CaC2-I (uniaxially strained by +1% along [110]) was studied in PBEsol, where its strain energy per atom equals 0.451 meV per atom and its longitudinal stress in uniaxial tension (+) or compression (−) equals 1.022 GPa.
Within PBEsol, zinc-blende CdS [F-43m] (+2.25% biaxial strain in the (110) plane, other dimensions held) is found to have a strain energy per atom of 9.593 meV per atom and a mean in-plane normal stress in the tension-positive convention of 2.811 GPa.
Within PBEsol, tetragonal SrC2 [I4/mmm] (-2% uniaxial strain along [110]) is found to have a strain energy per atom of 2.642 meV per atom and a longitudinal stress in uniaxial tension (+) or compression (−) of -2.205 GPa.
Within r2SCAN+D3(BJ), rock-salt NaBr (uniaxially strained by +2% along [001]) is found to have a strain energy per atom of 1.478 meV per atom and a longitudinal stress in uniaxial tension (+) or compression (−) of 0.919 GPa.
Within PET-OMAD-S+D3(BJ) (machine-learned potential), ordered Sc0.5Al0.5N [R-3m] (shear strain of +2.25% between the [0001] and [11-20] directions) is found to have a strain energy per atom of 2.177 meV per atom and a τ of 3.275 GPa.
CuAu-ordered GaP0.5As0.5 (under biaxial strain of +0.75% in the (001) plane) was studied in PBE+D3, where its strain energy per atom equals 0.888 meV per atom and its mean in-plane normal stress in the tension-positive convention equals 0.874 GPa.
rutile SnO2 [P42/mnm] ((001) in-plane biaxial strain of -3%, no out-of-plane cell relaxation) was studied in PBEsol, where its strain energy per atom equals 30.77 meV per atom and its mean in-plane normal stress in the tension-positive convention equals -14.04 GPa.
Within MACE-MPA-0 (machine-learned potential), ZrW2 [Fd-3m] (+1% biaxial strain in the (110) plane, other dimensions held) is found to have a strain energy per atom of 5.920 meV per atom and a mean in-plane normal stress in the tension-positive convention of 4.934 GPa.
CuAu-I Ga0.5Al0.5As ((110) in-plane biaxial strain of +2.4%, no out-of-plane cell relaxation) was studied in GFN1-xTB (tight binding), where its strain energy per atom equals 10.15 meV per atom and its mean in-plane normal stress in the tension-positive convention equals 2.736 GPa.
Within GFN1-xTB (tight binding), SiC [P3m1] (uniaxially strained by +1% along [1-100]) is found to have a strain energy per atom of 1.191 meV per atom and a longitudinal stress in uniaxial tension (+) or compression (−) of 3.309 GPa.
Within rigid-ion Morse (force field), α-Li2O (under biaxial strain of -2% in the (001) plane) is found to have a strain energy per atom of 3.592 meV per atom and a mean in-plane normal stress in the tension-positive convention of -3.536 GPa.
Within r2SCAN+rVV10, LiZnP [F-43m] (-1.5% uniaxial strain along [111]) is found to have a strain energy per atom of 1.602 meV per atom and a longitudinal stress in uniaxial tension (+) or compression (−) of -2.176 GPa.
Within MACE-MPA-0+D3(BJ) (machine-learned potential), orthorhombic SiS2 (under biaxial strain of -2.4% in the (100) plane) is found to have a strain energy per atom of 6.341 meV per atom and a mean in-plane normal stress in the tension-positive convention of -1.750 GPa.
Within Vashishta (force field), zinc-blende InP (uniaxially strained by -2.4% along [111]) is found to have a strain energy per atom of 4.248 meV per atom and a longitudinal stress in uniaxial tension (+) or compression (−) of -2.192 GPa.
Within PET-OMat-S (machine-learned potential), rhombohedral LaAlO3 [R-3c] (+1% biaxial strain in the (0001) plane) is found to have a strain energy per atom of 2.801 meV per atom and a mean in-plane normal stress in the tension-positive convention of 3.962 GPa.
B2NP [Amm2] (-4.5% uniaxial strain along [100], other dimensions held) was studied in PBE+D3, where its strain energy per atom equals 35.09 meV per atom and its longitudinal stress in uniaxial tension (+) or compression (−) equals -23.32 GPa.
Within PET-OMAD-S (machine-learned potential), 2H-Si (under biaxial strain of +1% in the (0001) plane) is found to have a strain energy per atom of 2.376 meV per atom and a mean in-plane normal stress in the tension-positive convention of 1.862 GPa.
ordered ZnS0.5Se0.5 [P3m1] ((0001) in-plane biaxial strain of +1.6%, no out-of-plane cell relaxation) was studied in PBE, where its strain energy per atom equals 4.316 meV per atom and its mean in-plane normal stress in the tension-positive convention equals 2.255 GPa.
Within PET-MAD-S 1.6 (machine-learned potential), marcasite-type FeSe2 [Pnnm] (under biaxial strain of +2.4% in the (100) plane) is found to have a strain energy per atom of 14.52 meV per atom and a mean in-plane normal stress in the tension-positive convention of 5.595 GPa.
Within BLYP, α-AlF3 (under biaxial strain of -1.5% in the (0001) plane) is found to have a strain energy per atom of 1.128 meV per atom and a mean in-plane normal stress in the tension-positive convention of -0.874 GPa.
Within PBE+D3, BaMg2Sb2 [P-3m1] (under biaxial strain of -0.8% in the (0001) plane) is found to have a strain energy per atom of 1.089 meV per atom and a mean in-plane normal stress in the tension-positive convention of -0.684 GPa.
Within LDA, AlBP2 [R3m] (+2% [11-20] uniaxial strain, lateral dimensions fixed) is found to have a strain energy per atom of 3.921 meV per atom and a longitudinal stress in uniaxial tension (+) or compression (−) of 3.919 GPa.
Within PBEsol, hexagonal LiO [P63/mmc] (under biaxial strain of -3% in the (11-20) plane) is found to have a strain energy per atom of 9.689 meV per atom and a mean in-plane normal stress in the tension-positive convention of -6.128 GPa.
Within SevenNet-l3i5 (machine-learned potential), ordered Ge0.75Si0.25 [P-4m2] (+4.5% [001] uniaxial strain, lateral dimensions fixed) is found to have a strain energy per atom of 14.78 meV per atom and a longitudinal stress in uniaxial tension (+) or compression (−) of 4.485 GPa.
Ti2Ag [I4/mmm] (under biaxial strain of -1.5% in the (001) plane) was studied in EAM (force field), where its strain energy per atom equals 2.442 meV per atom and its mean in-plane normal stress in the tension-positive convention equals -1.543 GPa.
Within MACE-MPA-0 (machine-learned potential), zinc-blende ZnSe (under biaxial strain of -2% in the (001) plane) is found to have a strain energy per atom of 4.270 meV per atom and a mean in-plane normal stress in the tension-positive convention of -1.461 GPa.
Within PET-OMAD-S (machine-learned potential), Ca3NSb [Pm-3m] (-3% biaxial strain in the (111) plane) is found to have a strain energy per atom of 19.39 meV per atom and a mean in-plane normal stress in the tension-positive convention of -4.922 GPa.
löllingite-type RuAs2 (under biaxial strain of +2% in the (001) plane) was studied in PET-MAD-S 1.6 (machine-learned potential), where its strain energy per atom equals 15.23 meV per atom and its mean in-plane normal stress in the tension-positive convention equals 6.890 GPa.
Within r²SCAN, zinc-blende AlP [F-43m] (under biaxial strain of -1% in the (001) plane) is found to have a strain energy per atom of 1.828 meV per atom and a mean in-plane normal stress in the tension-positive convention of -1.438 GPa.
Within SevenNet-l3i5+D3(BJ) (machine-learned potential), ordered In0.5Ga0.5N [P-4m2] (under biaxial strain of +2% in the (110) plane) is found to have a strain energy per atom of 5.279 meV per atom and a mean in-plane normal stress in the tension-positive convention of 3.076 GPa.
Within LAK, alpha-B6O (under biaxial strain of -1% in the (0001) plane) is found to have a strain energy per atom of 3.672 meV per atom and a mean in-plane normal stress in the tension-positive convention of -7.626 GPa.
rock-salt PbSe [Fm-3m] (under biaxial strain of -1.6% in the (001) plane) was studied in PBEsol+SOC, where its strain energy per atom equals 7.262 meV per atom and its mean in-plane normal stress in the tension-positive convention equals -2.658 GPa.